Computed values

a mean-field microkinetic model on r2SCAN+rVV10//rev-vdW-DF2 (worse than guessing on published processes) predicts that three-step thermal Rh ALD on Rh(211) (Rh(acac)(COD) → O2 → H2) (doses: 10 Pa for 2 s then 100 Pa for 10 s then 100 Pa for 10 s, with 5 s purges, acac: acetylacetonate, cod: 1,5-cyclooctadiene) (remark: this model missed its lab check; every site acts as a step edge in the model; the precursor already loosens a ligand as it lands; the model has no sink for the precursor's carbon, so any that stays limits growth; saturation is unsure, as dense layers rebuild the surface; the slab's lower magnetic state isn't used; no growth of Rh; that may be false, as this functional puts deposition too far uphill) has a net Rh growth per cycle (100 °C) of 0.00 atoms/nm².